amorphous In-Ga-Zn-O (In:Ga:Zn = 1:3:2), In atom (with a share of the trapped electrons; neighbours O at 2.12, 2.14, 2.21 and 2.33 Å; nearest metal In at 2.91 Å; 1.77 Å from the defect) at an O vacancy (charge 0; the missing O was bonded to 2 In and 1 Ga; nearest metals In at 1.3 Å, In at 1.8 Å, Ga at 2.9 Å, Zn at 3.3 Å and Zn at 3.5 Å) by r2SCAN ΔSCF (remark: not checked against measurements; a learned potential made the glass) -> ΔBE(In 3d) relative to the In mean in the defect-free film -0.24 eV
H-decorated regular Ge-Ge bond near the GeO2/Ge(001) interface, at a depth of 1.1 Å in the Ge from interface 1 by HSE (remark: one site in one model; a metastable level; the passivant doesn't stay bonded at the defect; the defect moves or rebonds away from this site; includes a wider rearrangement of the stack; this method missed its lab check) -> ε(+1/0) − E_VBM, Ge 0.45 eV, ε(0/-1) − E_VBM, Ge 0.07 eV
shorted capacitor of wurtzite AlN (0001) on Pt(111) and under Ti-ended TiN(111), 8 cation planes thick, fcc Pt and rock-salt TiN strained to fit the film, abrupt single-domain model, polarized away from the top interface by r2SCAN+rVV10 (remark: not checked against measurements) -> normal component of the zero-field polarization for the geometry of the film's central layers, measured from the centrosymmetric layered hexagonal structure 138.5 μC/cm², electric displacement D at the film center 141.7 μC/cm², out-of-plane strain at the film center relative to bulk with the same in-plane lattice parameters 0.2 %, mean out-of-plane polar cation–anion displacement δz in the bulk crystal 0.59 angstrom
W on Pt(111)-supported pseudomorphic bilayer Ru (one adatom) by transition-state theory on PBEsol (remark: not checked against measurements; the added element's arrangement is assumed; the prefactor is assumed, and may be tenfold off) -> Γ_hop per path in the easiest direction at 25 °C 91 s⁻¹, Γ_hop per path in the easiest direction at 100 °C 17000 s⁻¹, Γ_hop per path in the easiest direction at 250 °C 7.3e+06 s⁻¹, Γ_hop per path in the easiest direction at 400 °C 2.2e+08 s⁻¹
otherwise clean Si(001)-2×1, with its top layer of Ge, reaction SiHCl* → SiCl* + H* (decomposition of an adsorbed fragment; the group's H moves to a surface Ge atom that is bonded to its site) bridging neighbouring atoms of two dimers in one row (Ge and Ge), 2.36 nm² cell by rev-vdW-DF2//r2SCAN+rVV10 (remark: not checked against measurements; the reference surface relaxed to a lower form) -> reaction energy, E(products) − E(reactants) 0.13 eV, ΔE_rxn, product at the best site found -0.20 eV
diffusion of the interstitial F along the coincidence interface of C54 TiSi2(001) with Si-terminated 3C-SiC(111), coincidence cell of 3:7 surface cells, in-plane misorientation 10.7°, SiC slab strained by 1.6% and 1%, a axis shortest and c axis longest by RPBE (remark: the same calculation in r2SCAN missed its lab check; an idealized interface; some host atoms leave their sites in the lowest form) -> Em along [110] 1.48 eV, Ea for in-plane migration perpendicular to [110] 1.48 eV, migration barrier along the easiest direction, referenced to bulk 1.22 eV, migration barrier in the easiest direction minus the bulk's, plus the segregation energy -0.87 eV
RuCl2(CO)3* → RuCl(CO)3* + Cl* on Ru(0001) precovered with 7.9 NH/nm², periodic surface cell of 1.02 square nanometres by harmonic transition-state theory on r2SCAN+rVV10//rev-vdW-DF2 (remark: the same calculation in rev-vdW-DF2 missed its lab check on clean surfaces' barriers; the barrier may be too high, as the path starts above the reactants' lowest state; the layer rearranges into a higher form than its reference, and a lower one may exist; may be too fast, as any rise to the separated fragments isn't counted) -> log₁₀ of the reaction probability per gas-surface collision at 300 °C, without blocking by the layer 0.0
CH2CCCCH* → CH2CCC* + CH* on Co/Si-terminated CoSi2(110) by harmonic transition-state theory on RPBE//rev-vdW-DF2 (remark: the surface itself rearranges) -> lg(k_fwd/s⁻¹) at 200 °C 1.7, lg(k_fwd/s⁻¹) at 300 °C 3.8, lg(k_fwd/s⁻¹) at 400 °C 5.3, log10 of the reverse rate constant in s⁻¹ at 300 °C, per site at unit coverages 3.8
third intermediate in the aqueous cleavage of the Si-N bond of SiF3-N(SiH3)2 (a cluster model of silicon nitride) by water, 2 further explicit waters, in pure water, associative path; at this point: adduct by ωB97M-V/SMD//B3LYP-D4 -> Wiberg bond order (WBO) of the silicon–nitrogen bond to the leaving group 0.73, partial charge on the central Si from IAO population analysis 1.96 e, net atomic charge of the leaving N from IAO population analysis -1.33 e, Wiberg bond order of the new Si–O bond 0.65
polar orthorhombic (Pca21) ZrO2 with Nd on 6.25% of the cation sites and compensating vacancies on 1.56% of the O sites, (111) film at +2% biaxial strain, one quasi-random Zr30Nd2O63 cell, single domain, axis 1 the long one and 3 along the polarization as counted from fluorite by r²SCAN (remark: not checked against measurements) -> effective d33 of a film clamped by its substrate, along the film normal -0.52 pm/V
HfZrO4 (P21), Rh on Hf's site, an ordered alloy, with the pure elements as reservoirs by HSE (remark: a hybrid suits this metal reservoir poorly; not checked against measurements) -> defect formation energy at the valence band maximum (q = -2) 15.37 eV, defect formation energy at the valence band maximum (q = -3) 19.54 eV
wurtzite GaN (P63mc), Fe on Ga's site next to P on N's site, in its lowest form at each charge by HSE (remark: not checked against measurements) -> Ω_rel at q = 0 14.7 Å³, dE_f/dε for biaxial strain in the (001) plane, tension positive, q = 0 -300 meV/%, formation energy change per unit tensile strain under [100] uniaxial stress, defect charge 0 -102 meV/%
amorphous indium-zinc oxide (2:1 In:Zn), O atom (neighbours Zn at 2.06 Å (which has 4 O), In at 2.12 Å (5 O), In at 2.16 Å (5 O), In at 2.52 Å (6 O); 1.9 Å from the defect) at an O vacancy (charge +2; the missing O was bonded to 3 In; nearest metals In at 1.9 Å, In at 2.2 Å, In at 2.5 Å, In at 3.0 Å and In at 3.2 Å), smeared by 1 eV, energy axis anchored to the peak position measured for ZnO by r2SCAN with a full core hole (remark: such values missed their lab check; a learned potential made the glass) -> O K-edge absorption onset at a cross section of 0.25 Mb 531.16 eV, O K-edge XAS intensity-weighted average energy (IWAE, 528–548 eV) 538.26 eV, O K-edge XAS peak position (1st of 5 peaks) 532.7 eV, O K-edge absorption peak energy (2nd of 5 peaks) 535.4 eV, position of the 3rd of 5 oxygen K-edge X-ray absorption peaks 540.5 eV, location of the 4th of 5 maxima in the O K-edge absorption cross-section 542.1 eV
amorphous indium-zinc oxide (5:1 In:Zn), O atom (bonded to 3 In at 2.03 to 2.11 Å), non-defective cell, melt-quench realization 5 by HSE06 on r2SCAN geometries (remark: such values missed their lab check; a learned potential made the glass) -> ¹⁷O quadrupolar coupling constant C_Q 2.98 MHz
pre-reaction complex of the gas-phase ligand exchange TaF5 + SiCl(CH3)3 → TaClF4 + SiF(CH3)3, spin multiplicity 1 by ωB97X-D3(BJ) -> separation of the silicon and fluorine atoms between which the reaction forms a bond 3.27 angstrom, Si–F Mayer BO (bond made in the reaction) 0.00
SiF3N(CH3)2* → N(CH3)2* + SiF3* on the Si-terminated HfSi(210) surface (b < c < a) by harmonic transition-state theory on optB88-vdW//rev-vdW-DF2 (remark: the same calculation in rev-vdW-DF2 missed its lab check on barriers; DFT didn't follow the whole path) -> lg(k_fwd/s⁻¹) at 200 °C 8.2, lg(k_fwd/s⁻¹) at 300 °C 9.0, lg(k_fwd/s⁻¹) at 400 °C 9.5, log10 of the reverse rate constant in s⁻¹ at 300 °C, per site at unit coverages 4.7, log10 of the reactive sticking coefficient at 300 °C -0.6
α-gallia, C substituting for O (CO), q = -1, S = 1/2, no electron-phonon scattering, defect density 1e20 cm⁻³, orientational average by r2SCAN + T-matrix and Boltzmann transport (remark: this method missed its lab check on dopants that give free carriers; the defect's scattering is probably a little low; leaves out scattering by the defect's spin or reorientation; the change in the bonds probably reaches beyond the atoms calculated) -> κL (300 K, defect IFC perturbation only) 15.4 W/(m·K)
zinc-blende GaP (F-43m), Mg on Ga's site next to Te on P's site, charge 0, atom: Mg with 3 P at 2.43 Å and 1 Te at 2.72 Å, part of the defect by PBEsol ΔSCF on r2SCAN geometries (remark: such values missed their lab check, which had only other elements; one k-point can split like atoms by about 0.3 eV; the frozen core may make Mg's shifts 10 to 20% too large) -> Mg 2p core-level shift with respect to Mg_Ga in the -1 charge state 0.50 eV
the reaction Al(CH3CH(CH2)CH3)3* → Al(CH3CH(CH2)CH3)2* + CH3CH(CH2)CH3* on Al-terminated NiAl(100) by r2SCAN+rVV10//rev-vdW-DF2 (remark: the same calculation in rev-vdW-DF2 missed its lab check) -> forward activation barrier from the adsorbed reactant 0.07 eV, transition-state energy relative to the gas-phase reactant -1.84 eV
CO adsorbed on bare IrO2(110), coverage 0.83 per nm², intact by r2SCAN+rVV10 (remark: the thin slab distorts) -> surface deformation energy 0.36 eV, deformation energy of the adsorbate 0.01 eV, adsorbate-surface interaction energy relative to the deformed fragments -3.01 eV, nonlocal vdW term of the adsorption energy -0.16 eV, ΔZPVE upon adsorption 0.10 eV, top harmonic vibrational wavenumber of the adsorbate 2125 cm⁻¹
monoclinic HfO2 (P21/c), W on Hf's site next to interstitial O, charge -1, spin 1/2, about C1 symmetry, nucleus: O with 1 W at 2.01 Å, 2 Hf at 2.14 to 2.22 Å and 1 O at 2.26 Å, part of the defect, 2.01 Å from the atom with the most spin by HSE -> isotropic part of the ¹⁷O hyperfine tensor -3.50 MHz, ¹⁷O anisotropic hfi parameter (A∥ − a)/2 -6.76 MHz, electric quadrupole interaction constant eQV_zz/h of O-17 -3.66 MHz, electric field gradient asymmetry parameter 0.67, Voronoi spin population of the atom 0.034 electrons, local p-channel spin population (PAW-sphere projection) 0.014 electrons
amorphous phase of InGaZnO4 (3 K/ps quench), O atom (bonded to 3 In and 1 Zn; 3.21 Å from the defect) at an O vacancy (charge 0; the missing O was bonded to 1 In, 1 Ga and 1 Zn; nearest metals Ga at 1.6 Å, Zn at 1.6 Å, In at 1.9 Å, Ga at 3.5 Å and Ga at 3.6 Å) by HSE06 on r2SCAN geometries (remark: such values missed their lab check; a learned potential made the glass) -> ¹⁷O quadrupolar coupling constant C_Q 2.75 MHz
splitting of surface-bound PF into adsorbed fluorine and phosphorus atoms on Rh(100) by harmonic transition-state theory on optB88-vdW//rev-vdW-DF2 (remark: the same calculation in rev-vdW-DF2 missed its lab check on barriers) -> lg(k_fwd/s⁻¹) at 200 °C -0.9, lg(k_fwd/s⁻¹) at 300 °C 1.6, lg(k_fwd/s⁻¹) at 400 °C 3.3, log10 of the reverse rate constant in s⁻¹ at 300 °C, per site at unit coverages 4.5
clean In2O3(111) slab with the bixbyite structure, reaction In* + iPrOH(g) → In(OiPr)* + H* (on O) at a top In atom (originally bonded to 5 O), in-plane supercell area: 1.78 nm2 by HSE06-D3(BJ)//r2SCAN+rVV10 (remark: not checked against measurements; a state may be metastable) -> reaction energy of the ligand's uptake -1.65 eV